{"compound": "trirutile lithium hexafluorogermanate", "system": "point defect H_i", "method": "r²SCAN with HSE06 band edges", "transition level ε(+/−) measured from the VBM [eV]": 6.28, "transition level ε(+/−) measured down from the CBM [eV]": 2.54}